According to transition-state theory on rev-vdW-DF2//r2SCAN+rVV10, the reaction SiHCl3(g) → SiHCl2* + Cl* (dissociative adsorption; SiHCl2 goes to the Ge atom and Cl to the Si atom) at two bonded surface atoms (bare Si and bare Ge) on hydrogen-passivated silicon (110) surface outside the reaction site (surface supercell of 1.25 nm²) (remark: r2SCAN+rVV10 missed its lab check on barriers) has a base-10 logarithm of the rate constant (s⁻¹) at 800 °C, with the adsorbed state as the initial state of 10.1 and a base-10 logarithm of the rate constant (s⁻¹) at 1000 °C, with the adsorbed state as the initial state of 10.3.
According to CCSD(T)//PBE0-D3(BJ), the gas-phase reaction AsF3 + NH3 → AsF2(NH2) + HF (remark: not checked against measurements) has a ΔrH(298 K) of 37.7 kJ mol⁻¹.
At the DFT (r2SCAN) level, O vacancy near the amorphous HfO2/amorphous Al2O3 interface (5.5 Å into the amorphous HfO2 from interface 1, total charge +1, reaction: H in the O vacancy → the vacancy + H on a nearby anion) (remark: one path at one site in one model; not checked against measurements) shows an E_a,fwd of 3.07 eV, an activation energy for the reverse reaction, E_a,r of 0.93 eV and a total-energy change from initial to final state of 2.13 eV.
At the DFT (LDA) level, a 4-layer stack of GaSe in AbbA BccB AbbA BccB stacking (stacking written from the bottom layer up, anion sites capitalized) (remark: not checked against measurements) shows an out-of-plane distance between the interfacial atomic planes of layers 1 and 2 from the bottom of 3.097 Å, an out-of-plane distance between the interfacial atomic planes of layers 2 and 3 from the bottom of 3.096 Å and an out-of-plane distance between the interfacial atomic planes of layers 3 and 4 from the bottom of 3.098 Å.
At the ωB97M(2) with measured sublimation enthalpies level, the reaction Rh(CH2CHCH2)(CO)2(g) + 5/2 chd(g) → Rh(s) + 5/2 C6H6(g) + CH3CHCH2(g) + 2 CO(g) + 2 H2(g) (chd: 1,3-cyclohexadiene) (remark: the same calculation in ωB97M-V missed its lab check) shows an enthalpy change of the reaction at 298 K of -0.46 eV.
At the rev-vdW-DF2 level, Mg substituting for one Si atom at a depth of 3.1 Å in Si-terminated PtSi(011) (axis convention b < a < c) shows a signed vertical distance of Mg above the clean slab's top atoms of -2.92 Å, an off-center displacement of Mg of 0.17 Å, a nearest Mg–Pt separation of 2.50 Å, a nearest Mg–Si separation of 2.92 Å, a Bader charge on Mg of 1.52 e and a Δr_max (host atoms) of 0.30 Å.
According to scalar-relativistic r2SCAN, the H–Lu pair (neutral atoms, isolated) (zero of energy at infinitely separated atoms, lowest electronic state obtained) (remark: not checked against measurements) has an interaction energy at a separation of 0.7 Å of 40.81 eV, an interaction energy at a separation of 0.8 Å of 24.54 eV, an interaction energy at a separation of 0.9 Å of 14.88 eV, an interaction energy at a separation of 1 Å of 8.802 eV, an interaction energy at a separation of 1.1 Å of 4.785 eV and an interaction energy at a separation of 1.2 Å of 2.047 eV.
At the HSE06 on r2SCAN geometries level, an O atom (bonded to 2 In and 1 Ga; 3.91 Å from the defect) at interstitial H (charge -1; as H on metal; nearest metals In at 1.8 Å, Zn at 2.0 Å, Ga at 2.9 Å, Ga at 3.0 Å and Ga at 3.2 Å) in amorphous InGaZnO4 (remark: such values missed their lab check; a learned potential made the glass; usually not the lowest form at this charge; includes a lasting rearrangement of the glass) shows a ¹⁷O quadrupole coupling constant (C_Q) of -5.38 MHz.